{"compound": "zinc-blende GeSi", "system": "substitutional manganese on the germanium site", "method": "HSE06", "remark": "unreliable, as a larger cell changes the relaxation energy greatly; this method missed its lab check on levels", "average phonon energy for electron capture in charge state 0 [meV]": 33}